crystal, symmetry, functional, result
orthorhombic Au1 Pt2 Zn4, #65, DFT-r2SCAN, "ħω_p 5.88 eV; r.m.s. Fermi speed 9.26 ×10⁵ m/s; electrical resistivity times electron MFP 14.1 ×10⁻¹⁶ Ω m²; lowest plasma frequency ωp 3.97 eV; ωp,max 7.04 eV; product of resistivity and electron mean free path along the most favourable axis 9.94 ×10⁻¹⁶ Ω m²"
ScVSi, P4/nmm, DFT-r2SCAN, "ħω_p 3.39 eV; r.m.s. Fermi speed 3.85 ×10⁵ m/s; electrical resistivity times electron MFP 17.3 ×10⁻¹⁶ Ω m²; lowest plasma frequency ωp 2.56 eV; ωp,max 3.73 eV; product of resistivity and electron mean free path along the most favourable axis 14.6 ×10⁻¹⁶ Ω m²"
tetragonal ordered Sr0.75Ca0.25FeO3, #123, r²SCAN+U, "ħω_p 3.36 eV; r.m.s. Fermi speed 6.90 ×10⁵ m/s; electrical resistivity times electron MFP 31.1 ×10⁻¹⁶ Ω m²; lowest plasma frequency ωp 3.35 eV; ωp,max 3.36 eV; product of resistivity and electron mean free path along the most favourable axis 31.0 ×10⁻¹⁶ Ω m²"
cubic Hf3 Si1, #223, DFT-r2SCAN, ħω_p 4.32 eV; r.m.s. Fermi speed 3.60 ×10⁵ m/s; electrical resistivity times electron MFP 9.96 ×10⁻¹⁶ Ω m²
HfFe3Ge2, P63/mmc, DFT-r2SCAN, "ħω_p 3.35 eV; r.m.s. Fermi speed 3.34 ×10⁵ m/s; electrical resistivity times electron MFP 16.1 ×10⁻¹⁶ Ω m²; lowest plasma frequency ωp 2.68 eV; ωp,max 3.64 eV; product of resistivity and electron mean free path along the most favourable axis 13.6 ×10⁻¹⁶ Ω m²"
YMg3Co8, R3m, DFT-r2SCAN, "ħω_p 4.05 eV; r.m.s. Fermi speed 3.33 ×10⁵ m/s; electrical resistivity times electron MFP 12.8 ×10⁻¹⁶ Ω m²; lowest plasma frequency ωp 3.41 eV; ωp,max 4.34 eV; product of resistivity and electron mean free path along the most favourable axis 11.2 ×10⁻¹⁶ Ω m²"
Ba2Sr, I4/mmm, DFT-r2SCAN, "ħω_p 1.91 eV; r.m.s. Fermi speed 3.47 ×10⁵ m/s; electrical resistivity times electron MFP 50.4 ×10⁻¹⁶ Ω m²; lowest plasma frequency ωp 1.69 eV; ωp,max 2.28 eV; product of resistivity and electron mean free path along the most favourable axis 36.6 ×10⁻¹⁶ Ω m²"
Ni2IrAu, P4/mmm, DFT-r2SCAN, "ħω_p 4.79 eV; r.m.s. Fermi speed 3.57 ×10⁵ m/s; electrical resistivity times electron MFP 8.55 ×10⁻¹⁶ Ω m²; lowest plasma frequency ωp 3.55 eV; ωp,max 5.31 eV; product of resistivity and electron mean free path along the most favourable axis 6.84 ×10⁻¹⁶ Ω m²"